{"compound": "bare Cu(100)", "system": "ordered monolayer of the sulfonic acid C18H38O3S (R-SO3H → RSO3* + ½ H2, R = octadecyl), 4.51 molecules per nm², 2 per cell", "method": "optB88-vdW on rev-vdW-DF2 geometries", "remark": "not checked against measurements; noisy by about 0.05 eV", "work function of the bare surface [eV]": 4.83}